Computed values

Q: What does r2SCAN give for an O atom (neighbours Ga at 1.84 Å (which has 3 O), In at 2.06 Å (5 O), In at 2.11 Å (6 O); 2.64 Å from the defect) at an O vacancy (charge +1; the missing O was bonded to 1 In, 2 Ga and 1 Zn; nearest metals Ga at 1.8 Å, Zn at 2.1 Å, In at 2.3 Å, Ga at 2.3 Å and Ga at 3.4 Å) in amorphous InGaZnO4 (remark: not checked against measurements; a learned potential made the glass; it may ionize in a larger cell; this form is never the stable one in HSE06)?
A: The isotropic ¹⁷O hyperfine coupling is -46.9 MHz, the principal ¹⁷O hyperfine value (smallest in size) is -38.2 MHz, the principal ¹⁷O hyperfine value (middle in size) is -38.4 MHz and the principal ¹⁷O hyperfine value (largest in size) is -64.0 MHz.